Simulation summary

Formula  Symmetry  Theory  Result
Sr₂HfPbO₆  P4/mmm, No. 123  PBEsol  electron effective mass 0.22 m_0
Cd₂SbBr  R3̄m, No. 166  PET-OMat-S (machine-learned potential)  cell volume per atom 29.3 Å3/atom